Crystal & System & Method & Remark & d_C–H of the adsorbed species [Å] & Largest Ru-C bond length inside the adsorbate [Å] & Longest C–C bond in the adsorbed species [Å] & Largest C-O bond length inside the adsorbate [Å] \\
\hline
Ru(dmbd)(CO)3 adsorbed on Al/Ru-terminated RuAl(110) & dmbd: 2,3-dimethylbutadiene & rev-vdW-DF2 & some starts fell apart, so it may be short-lived & 1.17 & 2.42 & 1.52 & 1.25 \\